formula	space group	method	volume [A^3/atom]
DyO$_2$H$_2$Br	P2$_1$/m, no. 11	r2SCAN+rVV10	12.4
Ti$_7$P$_2$S$_2$	Imm2, no. 44	r2SCAN	14.7
ordered Ba$_{0.25}$Sr$_{0.75}$ZrO$_3$	Pm, no. 6	r2SCAN	14.2
EuNp4N5	R-3m	r2SCAN	15.4
C11H14N2O6S	P21	r2SCAN+rVV10	9.6
Ru$_2$Tl$_4$OCl$_{10}$	I4/mmm, no. 139	r2SCAN+rVV10	25.3
Pd$_8$YBaB$_2$	P6/mmm, no. 191	r2SCAN	16.6
Ti$_6$CCl$_{12}$	P1, no. 1	r2SCAN+U	21.2
ordered K$_{0.5}$Li$_{1.5}$O	P2$_1$/c, no. 14	r2SCAN	11.4
C7H14INaO6	C2221	r2SCAN+rVV10	10.2
RhPbNaF$_6$	P4$_2$nm, no. 102	r2SCAN	15.6
Pb$_3$Na$_2$I$_8$	C2/m, no. 12	r2SCAN+rVV10	40.9
Fe$_2$CoNiSr$_4$O$_{12}$	Cm, no. 8	r2SCAN+U	11.3
AlHSe	Pnnm, no. 58	r2SCAN+rVV10	18.8
Rb4AgPu3O12	I4/m	r2SCAN+U	16.1
PtPdSrSi$_2$	I$\bar{4}$m2, no. 119	r2SCAN	18.5
AuRbCsCl	R3m, no. 160	r2SCAN+rVV10	40.4
MnFe$_5$P$_6$O$_{24}$	P1, no. 1	r2SCAN+U	11.9
ZnIr$_5$Cr$_4$	P4/mmm, no. 123	r2SCAN	13.6
Zn$_4$TaZr$_5$	P4/mmm, no. 123	r2SCAN	18.9
GaPtSi	P4/nmm, no. 129	r2SCAN	16.6
SnAgAsTe$_3$	P2$_1$/m, no. 11	r2SCAN+rVV10	28.2
NbNi2TeSe2	P21/m	r2SCAN+rVV10	20.5
V5As3	I4/mcm	r2SCAN	13.9